First-principles data

formation of the [NbOF4(H2O)]⁻ anion by H⁺ release from aqueous [NbF4(OH)(H2O)] / ωB97M-V/C-PCM//B3LYP-D4 with no outer waters and a literature proton hydration energy (remark: the same calculation in ωB97M-V/SMD missed its lab check) / pKa at 25 °C: -8.3
vacuum-separated HfO2 (-111) slab containing 6 cation layers and constructed from the monoclinic structure (space group P21/c), 2 substitutional Sm (surface-layer Hf site) and 1 V_O per 44 Å² supercell, clean slab / r2SCAN+rVV10 (remark: not checked against measurements) / mean effective coordination number of Sm: 5.45 / mean bond length of Sm: 2.301 Å / mean Bader charge of Sm: 2.13 e / shortest distance from Sm to Sm: 3.54 Å / shortest distance from Sm to O vacancy: 2.06 Å / mean change in the bond vectors far from the dopants: 0.01 Å
fragmentation of surface-bound Mo(HN(CH3)2)(NH) into Mo(NH) and HN(CH3)2 adsorbates on Mo/N-terminated beta-Mo2N(001) / harmonic transition-state theory on optB88-vdW//rev-vdW-DF2 (remark: the same calculation in rev-vdW-DF2 missed its lab check on barriers; the program warned about an electronic state) / log10 of the backward rate constant in s⁻¹ (300 °C, per site at unit coverages): 4.8
a-InGaZnO (In:Ga:Zn = 5:1:3), In atom (bonded to 5 O; to 6 O without the defect; 2.15 Å from the defect) at an O vacancy (charge 0; the missing O was bonded to 2 In, 1 Ga and 1 Zn; nearest metals Ga at 1.8 Å, In at 2.1 Å, In at 2.1 Å, Zn at 2.5 Å and Ga at 3.5 Å) / HSE06 on r2SCAN geometries (remark: such values missed their lab check, which had only other elements; a learned potential made the glass) / quadrupole coupling C_Q of ¹¹⁵In: -148 MHz